## delta-MoN [P63mc], neutral O interstitial, 32-atom cell, Mo-rich
DFT (PBEsol) results
ΔEf: 4.3 eV

## Zr2TaC3 [I4/mmm, No. 139], (0 0 1) surface, 20.6-Å-thick slab
DFT (PBEsol) results
workfunction: 3.4 eV

## Sn2GeSi7 [Cm, No. 8], B_Si (site 4 of 7), 3.57% B-doped
DFT (PBE) results
a-axis length: 20.86 Å
cell length b: 3.986 Å
unit-cell edge length c: 5.713 Å
average nearest-neighbor distance at the 4-coordinate dopant site: 2.186 Å
atomic volume change ΔΩ/Ω0: -2.369 %

## Bi2BrI2Cl3, sheet
PET-MAD-S 1.6+D3(BJ) (machine-learned potential) results
alloy formation energy referenced to the corresponding Bi2BrI5 and Bi2BrCl5 sheets: 6.216 meV per atom